a (111) superlattice of rock-salt SrO and BaO, 2 and 1 cation planes in turn, stress-free
functional: PBEsol
remark: not checked against measurements
energy relative to 0.667 rock-salt SrO + 0.333 rock-salt BaO: 35.3 meV per formula unit